Simulation summary

HSE06 gives a tin dopant on a selenium site (Sn$_{Se}$) in monoclinic As$_{2}$Se$_{3}$ (site 4e (2 × As, mean bond length 2.41 Å)) a nearest-neighbour Sn–As distance, charge state -2 of 2.76 Å and a Sn displacement from the ideal lattice site, charge state -2 of 0.55 Å.
DD-RSH-CAM predicts that a tin dopant on a gallium site (Sn$_{Ga}$) in GaAs has a nearest-neighbour Sn–As distance, charge state +1 of 2.57 Å and a Sn displacement from the ideal lattice site, charge state +1 of 0.03 Å.
DD-RSH-CAM gives a tin dopant on a gallium site (Sn$_{Ga}$) in CuAu-ordered Ga$_{0.5}$Al$_{0.5}$As (chemically ordered alloy) a nearest-neighbour Sn–As distance, charge state +1 of 2.58 Å, a Sn displacement from the ideal lattice site, charge state +1 of 0.01 Å, a nearest-neighbour Sn–As distance, charge state 0 of 2.64 Å, a Sn displacement from the ideal lattice site, charge state 0 of 0.15 Å, a nearest-neighbour Sn–As distance, charge state -1 of 2.63 Å and a Sn displacement from the ideal lattice site, charge state -1 of 1.03 Å.